| formula | functional | remark | result | experimental value |
|---|---|---|---|---|
| interface of In0.4375Al0.5625As with In0.9375Al0.0625P, strained to InP (001) | HSE06 + spin-orbit coupling | - | electron barrier from the first layer into the second -0.228 eV; hole barrier from the first layer into the second 0.183 eV; computed first layer's gap 1.53 eV; computed second layer's gap 1.48 eV | - |
| interface of In0.3125Al0.6875As with AlAs0.6875Sb0.3125, strained to AlAs0.6875Sb0.3125 (001) | HSE06 + spin-orbit coupling | - | electron barrier from the first layer into the second -0.0160 eV; hole barrier from the first layer into the second -0.223 eV; computed first layer's gap 1.84 eV; computed second layer's gap 1.60 eV | - |
| interface of GaAs with Al0.5Ga0.5As, strained to GaAs (001) | HSE06 + spin-orbit coupling | - | electron barrier from the first layer into the second 0.362 eV; hole barrier from the first layer into the second 0.288 eV; computed first layer's gap 1.30 eV; computed second layer's gap 1.95 eV | the interface of GaAs with Ga0.5Al0.5As: valence band offset = 210 meV (GaAs's edge is the higher, deduced from modulation-doped p-channel heterojunction) |
| interface of Al0.375Ga0.625As0.375P0.625 with In0.0625Al0.9375As0.125P0.875, strained to GaAs (001) | HSE06 + spin-orbit coupling | - | electron barrier from the first layer into the second -0.336 eV; hole barrier from the first layer into the second 0.430 eV; computed first layer's gap 1.82 eV; computed second layer's gap 1.92 eV | - |
| In0.25Ga0.75As/In0.375Al0.4375Ga0.1875As0.75P0.25 on In0.25Al0.75As(001) | HSE06 + spin-orbit coupling | - | electron barrier from the first layer into the second 0.469 eV; hole barrier from the first layer into the second 0.340 eV; computed first layer's gap 0.860 eV; computed second layer's gap 1.67 eV | - |
| interface of In0.75Al0.1875Ga0.0625As0.75Sb0.25 with GaAs0.1875Sb0.8125, strained to GaSb (001) | HSE06 + spin-orbit coupling | - | electron barrier from the first layer into the second 0.354 eV; hole barrier from the first layer into the second -0.414 eV; computed first layer's gap 0.431 eV; computed second layer's gap 0.371 eV | - |
| interface of SrSn0.5Ti0.5O3 with SrSn0.25Ti0.75O3, strained to SrSn0.5Ti0.5O3 (001) | a dielectric-dependent hybrid + spin-orbit coupling | this method failed a lab check: barrier for electrons | electron barrier from the first layer into the second -1.19 eV | - |
| interface of AlN with In0.0625Al0.9375N, strained to AlN (10−10) | HSE06 + spin-orbit coupling | - | electron barrier from the first layer into the second -0.450 eV; computed first layer's gap 5.64 eV; computed second layer's gap 5.04 eV | - |
| interface of β-Al0.25Ga1.75O3 with β-In0.25Ga1.75O3, strained to β-Ga2O3 (010) | a dielectric-dependent hybrid + spin-orbit coupling | - | electron barrier from the first layer into the second -0.458 eV; computed first layer's gap 5.24 eV; computed second layer's gap 4.85 eV | - |
| interface of GaP with Al0.3125Ga0.6875P, strained to GaP (001) | HSE06 + spin-orbit coupling | - | electron barrier from the first layer into the second -0.183 eV; hole barrier from the first layer into the second 0.182 eV; computed first layer's gap 2.22 eV; computed second layer's gap 2.22 eV | - |
| interface of Y0.5Bi0.5Al0.25Sc0.75O3 with BaTiO3, strained to KTa0.75Nb0.25O3 (001) | a dielectric-dependent hybrid + spin-orbit coupling | this method failed a lab check: barrier for electrons | electron barrier from the first layer into the second -1.47 eV | - |
| GaAs0.25Sb0.75/Al0.3125Ga0.6875As0.5Sb0.5 on InP(001) | HSE06 + spin-orbit coupling | - | electron barrier from the first layer into the second 0.126 eV; hole barrier from the first layer into the second 0.391 eV; computed first layer's gap 0.634 eV; computed second layer's gap 1.15 eV | - |